Calculated properties

r²SCAN run on KMg2Zn2Bi3 (R-3m) finished: heat of formation = -0.28 eV per atom
GGA-PBEsol run on NaCaHfNbO6 (F-43m) finished: heat of formation = -2.98 eV per atom
PET-OMat-S (machine-learned potential) run on zinc carbodiimide (ZnCN2) (P6_3/mmc) finished: heat of formation = -0.08 eV per atom
r2SCAN-L run on La4Pt2Pd2As3P (Cm), Cm order (remark: doubtful: it includes the strain energy of another functional's geometry) finished: heat of formation = -1.36 eV per atom
rev-vdW-DF2 run on Pu3Sn (P4mm) (remark: doubtful: it includes the strain energy of another functional's geometry) finished: heat of formation = -0.48 eV per atom
GGA-PBEsol run on TaFeNi2 (P4/mmm) finished: heat of formation = -0.27 eV per atom
GGA-PBEsol run on RbKSe5 (Cm) finished: heat of formation = -0.59 eV per atom
LDA run on BaCaMg4P4 (Cmmm) (remark: doubtful: it includes the strain energy of another functional's geometry) finished: heat of formation = -0.86 eV per atom
WC run on TiAu2Ga (P4/mmm) (remark: doubtful: it includes the strain energy of another functional's geometry) finished: heat of formation = -0.33 eV per atom
r2SCAN+rVV10 run on V2MoSe4Te2 (P-6m2) finished: heat of formation = -0.64 eV per atom
OFR2 run on MnAu5Sb (P4/mmm) (remark: doubtful: it includes the strain energy of another functional's geometry) finished: heat of formation = -0.01 eV per atom
GGA-PBEsol run on Y3PdLi2 (P4/mmm) finished: heat of formation = -0.20 eV per atom
LDA run on BaCu2P2 (I4/mmm) (remark: doubtful: it includes the strain energy of another functional's geometry) finished: heat of formation = -0.58 eV per atom
HSE run on TiZrTaSe6 (P3m1) (remark: doubtful: it includes the strain energy of another functional's geometry) finished: heat of formation = -1.21 eV per atom
HSE run on VWAl (P3m1) (remark: doubtful: it includes the strain energy of another functional's geometry) finished: heat of formation = -0.23 eV per atom
PET-OMAD-S (machine-learned potential) run on Ge3Sn3Se5Te (C2/m) finished: heat of formation = -0.29 eV per atom